- AgTiZr [I4mm], -1% strain applied along the [100] axis: GGA-PBEsol cell volume per atom 18.5 Å3/atom
- CdZn3S3Se [R3m]: PET-OMat-S+D3(BJ) (machine-learned potential) lowest zone-center optical phonon frequency (negative if imaginary) 59.88 1/cm, average lattice thermal conductivity at room temperature 10.71 W m⁻¹ K⁻¹, lattice thermal conductivity perpendicular to the c axis at room temperature 10.66 W m⁻¹ K⁻¹, c-axis phonon thermal conductivity κph at room temperature 10.82 W m⁻¹ K⁻¹, orientation-averaged phonon thermal conductivity at room temperature for isotopically pure material 11.09 W m⁻¹ K⁻¹
- In4NAs3 [R3m], -2.4% biaxial strain in the (0001) plane: PET-OMat-S (machine-learned potential) cell volume per atom 25.2 Å3/atom
- OsSmGe3 [I4mm]: GGA-PBEsol cell volume per atom 19.3 Å3/atom